First-principles data

| compound | case | theory | remark | Hf 4f binding-energy shift from gaseous HfF4 (Fermi-level reference for the solid, vacuum-level reference for the gas) [eV] |
|---|---|---|---|---|
| amorphous HfO2 sandwiched between W(110) electrodes with 6.2 additional O atoms/nm² | Hf atom (bonded to 6 O at 2.03 to 2.37 Å and 1 H at 2.17 Å; bonded to the added H; 3.0 Å into the amorphous HfO2 from the electrode's outer plane) at H on O's site (1.3 Å outside the electrode's outer plane) in a stack | LAK ΔSCF on r2SCAN geometries | atoms' shifts narrowly missed their lab check; one small model of the interface; the stack has a lower, rebuilt form; a final state screened by an electron from the metal, up to 1 eV under the poorly screened one; the oxide's binding energies are probably too high | -8.83 |
| amorphous HfO2 between Ti3AlC(001) electrodes | Hf atom (bonded to 7 O at 2.02 to 2.55 Å and 1 Cl at 2.63 Å; bonded to the added Cl; 3.1 Å into the amorphous HfO2 from the electrode's outer plane) at Cl on O's site (1.9 Å into the amorphous HfO2 from the electrode's outer plane) in a stack | PBEsol ΔSCF on r2SCAN geometries | atoms' shifts narrowly missed their lab check; one small model of the interface; the stack's own moments are left out; a final state screened by an electron from the metal, up to 1 eV under the poorly screened one; the oxide's binding energies are probably too high | -8.04 |